First-principles data

Task: estimate the HISS result for the N–Ta complex (N_O–Ta_Hf) in baddeleyite-type hafnia (at the O site with 4 Hf neighbors (average distance 2.20 Å), spin moment 1 μB in the -1 charge state and 2 μB in the -2 charge state) (remark: the pair isn't bound at some charges; such values missed their lab check).
Answer: Franck–Condon relaxation energy in charge state -1 after a vertical transition from charge state -2 0.86 eV, Huang–Rhys factor in charge state -1, starting from the geometry of charge state -2 14, effective vibrational energy ħΩ of the charge -1 state along the -1/-2 configuration coordinate 55 meV, Franck–Condon relaxation energy in charge state -2 after a vertical transition from charge state -1 0.78 eV, Huang–Rhys factor in charge state -2, starting from the geometry of charge state -1 13 and effective vibrational energy ħΩ of the charge -2 state along the -1/-2 configuration coordinate 51 meV

Q: What does r²SCAN give for the N–vacancy complex (N_O–V_O) in sapphire (aluminum oxide) (total magnetic moment 1 μB for q = +2 and 0 μB for q = +1, metastable configuration at q = +2) (remark: such values missed their lab check)?
A: The Franck–Condon relaxation energy in charge state +2 after a vertical transition from charge state +1 is 1.31 eV, the Huang–Rhys factor in charge state +2, starting from the geometry of charge state +1 is 19, the effective vibrational energy ħΩ of the charge +2 state along the +2/+1 configuration coordinate is 58 meV, the Franck–Condon relaxation energy in charge state +1 after a vertical transition from charge state +2 is 1.48 eV, the Huang–Rhys factor in charge state +1, starting from the geometry of charge state +2 is 21 and the effective vibrational energy ħΩ of the charge +1 state along the +2/+1 configuration coordinate is 64 meV.

Q: What does HSE06 give for the C–vacancy complex (C_O–V_O) in beta-gallium(III) oxide (C2/m, monoclinic) (on O bonded to 3 Ga at 1.91 Å on average and O bonded to 4 Ga at 2.01 Å on average, magnetization 1 μB per cell at charge -1 and 0 μB per cell at charge -2, not the lowest-energy form at charge -2) (remark: one charge is never the lowest (negative U); such values missed their lab check)?
A: The Franck–Condon relaxation energy in charge state -1 after a vertical transition from charge state -2 is 1.08 eV, the Huang–Rhys factor in charge state -1, starting from the geometry of charge state -2 is 33, the effective vibrational energy ħΩ of the charge -1 state along the -1/-2 configuration coordinate is 27 meV, the Franck–Condon relaxation energy in charge state -2 after a vertical transition from charge state -1 is 1.01 eV, the Huang–Rhys factor in charge state -2, starting from the geometry of charge state -1 is 30 and the effective vibrational energy ħΩ of the charge -2 state along the -1/-2 configuration coordinate is 27 meV.

Task: estimate the HSE06 result for the Al–H complex (Al_Si–H_i) in beta-silicon nitride (P63/m, hexagonal) (total magnetic moment 0 μB for q = 0 and 1 μB for q = -1, metastable configuration at q = 0) (remark: a lower electronic state was found; one charge is never the lowest (negative U); from an extrapolated curve; such values missed their lab check).
Answer: Franck–Condon relaxation energy in charge state -1 after a vertical transition from charge state 0 2.39 eV

Q: What does r²SCAN give for the vacancy–H complex (V_O–H_i) in α-quartz silica (P3221, trigonal) (M_tot = 0 μ_B at q = +3, M_tot = 1 μ_B at q = +2) (remark: one charge is never the lowest (negative U); the pair isn't bound at some charges; an unsure charge correction; from an extrapolated curve; such values missed their lab check)?
A: The Franck–Condon relaxation energy in charge state +2 after a vertical transition from charge state +3 is 2.48 eV and the Huang–Rhys factor in charge state +2, starting from the geometry of charge state +3 is 64.

Q: What does HSE06 give for interstitial As (As_i) in gallium arsenide (GaAs) (total magnetic moment 0 μB for q = +1 and 1 μB for q = 0, metastable configuration at q = 0) (remark: such values missed their lab check)?
A: The Franck–Condon relaxation energy in charge state +1 after a vertical transition from charge state 0 is 0.75 eV.

Task: estimate the r²SCAN result for the Si–H complex (Si_C–H_i) in 4H-silicon carbide (at the h site of C, total magnetic moment 0 μ_B for q = +1 and 1 μ_B for q = 0, metastable configuration for q = +1) (remark: one charge is never the lowest (negative U); from an extrapolated curve; such values missed their lab check).
Answer: Franck–Condon relaxation energy in charge state 0 after a vertical transition from charge state +1 1.50 eV